First-principles data

Crystal	Space group	lab value	Theory	Result
MoRu	Pm-3m	-	r2SCAN meta-GGA	density 10.95 g/cm³; mean distance to the nearest neighbour 2.687 Å; lattice constant a 3.103 Å; mean distance from the Mo site to its 8 nearest neighbours 2.687 Å
SrYLuF₈	C2/c, no. 15	-	HSE06 hybrid DFT	density 5.757 g/cm³; mean distance to the nearest neighbour 2.269 Å; lattice constant a 9.778 Å; lattice constant b 10.23 Å; lattice constant c 6.883 Å; β of the conventional cell 122.4 °
Ba₂Fe₂OSe₂Br₂	I4/mmm, no. 139	-	r2SCAN meta-GGA	density 5.644 g/cm³; mean distance to the nearest neighbour 2.744 Å; lattice constant a 4.456 Å; lattice constant c 21.34 Å; mean distance from the Br site to its 8 nearest neighbours 3.167 Å
CePt₂Al₂	P4/nmm, no. 129	-	DFT (PBEsol)	density 10.58 g/cm³; mean distance to the nearest neighbour 2.623 Å; lattice constant a 4.182 Å; lattice constant c 10.49 Å; mean distance from the Ce site to its 16 nearest neighbours 3.278 Å
Ga₂Al₃PAs₄	Imm2, no. 44	-	r2SCAN meta-GGA	density 4.101 g/cm³; mean distance to the nearest neighbour 2.431 Å; lattice constant a 3.983 Å; lattice constant b 3.983 Å; lattice constant c 28.13 Å; mean distance from the Ga site to its 4 nearest neighbours 2.438 Å
Cs₄MgCdGe₂	C2/m, no. 12	-	r2SCAN meta-GGA	density 4.013 g/cm³; mean distance to the nearest neighbour 3.275 Å; lattice constant a 8.574 Å; lattice constant b 11.78 Å; lattice constant c 6.666 Å; β of the conventional cell 90.09 °
FeNiZn4Cd2	P4/mmm	-	DFT (PBEsol)	density 8.729 g/cm³; mean distance to the nearest neighbour 2.719 Å; lattice constant a 5.443 Å; lattice constant c 3.857 Å; mean distance from the Fe site to its 12 nearest neighbours 2.726 Å
Mg₃Cd₂ZnTe₆	P3m1, no. 156	-	DFT (PBEsol)	density 4.762 g/cm³; mean distance to the nearest neighbour 2.754 Å; lattice constant a 4.518 Å; lattice constant c 22.27 Å; mean distance from the Te site to its 4 nearest neighbours 2.773 Å
phosphorus	P4₂/mnm, no. 136	P (white (cubic), I-43m): density = 1.82 g/cm³	r²SCAN+D3(BJ)	density 2.805 g/cm³; mean distance to the nearest neighbour 2.043 Å; lattice constant a 3.569 Å; lattice constant c 5.758 Å; shortest distance from P to another atom 2.043 Å
Ba₄W₂SO₇	C2/m, no. 12	-	r2SCAN meta-GGA	density 7.476 g/cm³; mean distance to the nearest neighbour 2.237 Å; lattice constant a 5.898 Å; lattice constant b 13.61 Å; lattice constant c 5.888 Å; β of the conventional cell 94.45 °
AuSi₄As₂	C2/m, no. 12	-	r2SCAN meta-GGA	density 5.646 g/cm³; mean distance to the nearest neighbour 2.400 Å; lattice constant a 13.42 Å; lattice constant b 3.557 Å; lattice constant c 6.139 Å; β of the conventional cell 112.8 °
CdIrSn2	Cmcm	-	r2SCAN meta-GGA	density 10.73 g/cm³; mean distance to the nearest neighbour 2.769 Å; lattice constant a 4.106 Å; lattice constant b 9.938 Å; lattice constant c 8.221 Å; mean distance from the Cd site to its 13 nearest neighbours 3.231 Å